Simulation summary

Q: What does ωB97X-D3(BJ) give for gaseous As(SiH3)⁻ (doublet, anion of: (silyl)arsenic)?
A: The zero-point energy is 0.643 eV, the lowest harmonic wavenumber is 385 cm-1 and the highest harmonic wavenumber is 2108 cm-1.

Task: estimate the ωB97M(2)//PBE0-D3(BJ) result for the gas-phase reaction Pb(NEt2)2 → Pb(NEt2) + NEt2 (remark: not checked against measurements).
Answer: bond dissociation enthalpy at 298 K 190.8 kJ/mol

Task: estimate the PBEsol result for Al,Ti-codoped t-HfO2 (P42/nmc) with 12.5% Al and 6.25% Ti on the cation sublattice and 3.12% of O sites vacant for charge compensation (unstressed, disorder represented by a single Hf26Al4Ti2O62 quasirandom cell) (remark: not checked against measurements; the tetragonal cell is distorted, and is tetragonal only on average).
Answer: mean optical permittivity 4.99

Task: estimate the transition-state theory on r²SCAN+rVV10 result for the etch step (*O)3SiCl + H2O(g) → (*O)3Si(OH) + HCl(g) (H2O replacing Cl) on OH-terminated SiO2(101) (α-cristobalite, single silanols, 4.9 OH nm⁻²) (1.63 nm² slab model) (remark: this method missed its lab check on barriers; a higher saddle may lie on the way).
Answer: log10 of the rate of crossing the barrier in s⁻¹ (from the gas at 1 Torr, per free site, 250 °C) -1.5, log10 of the rate of crossing the barrier in s⁻¹ (from the gas at 1 Torr, per free site, 600 °C) -0.2, log10 of the rate constant of crossing the barrier in s⁻¹ (from the adsorbed state, 25 °C) -4.7, log10 of the rate constant of crossing the barrier in s⁻¹ (from the adsorbed state, 250 °C) 2.5 and log10 of the rate constant of crossing the barrier in s⁻¹ (from the adsorbed state, 600 °C) 6.3